First-principles data

borosilicate glass with four B to 15 Si (modelled as Si30B8O72), reaction B-O + HCl → B-Cl + H-O of one molecule with one B-O bond, at one 1.37 Å bond picked for a low product, with the attacked B bonded to 3 O, and the leaving O to 2 B at an angle of 130° to the bond, with the molecule beside it, before it reacts by r²SCAN+rVV10 (remark: the glass is a bond-switching model) → QTAIM charge of the attacked B center 2.44 e, net atomic charge of the leaving O from Bader analysis -1.63 e, atoms-in-molecules (AIM) net charge of the molecule's chlorine -0.32 e, q_Bader(transferred H) 0.32 e
amorphous sp²-bonded BN, reaction B-N + HCl → B-Cl + H-N of one molecule with one B-N bond, at one 1.44 Å bond picked as typical, with the attacked B bonded to 3 N, and the leaving N to 3 B at angles of 110° and 119° to the bond, at the transition state by r²SCAN+rVV10 (remark: the glass is a bond-switching model; the highest of 2 saddles; a higher saddle may lie on the way) → QTAIM charge of the attacked B center 2.26 e, net atomic charge of the leaving N from Bader analysis -2.14 e, atoms-in-molecules (AIM) net charge of the molecule's chlorine -0.52 e, q_Bader(transferred H) 0.41 e
B- and P-doped silica glass with B:P:Si = 3:2:14 (simulated as Si28B6P4O75), reaction B-O + H2S → B-SH + H-O of one molecule with one B-O bond, at one 1.37 Å bond picked for a low transition state, with the attacked B bonded to 3 O, and the leaving O to 1 B and 1 Si at an angle of 127° to the bond, before the molecule comes by r²SCAN+rVV10 (remark: the glass is a bond-switching model) → QTAIM charge of the attacked B center 2.43 e, net atomic charge of the leaving O from Bader analysis -1.62 e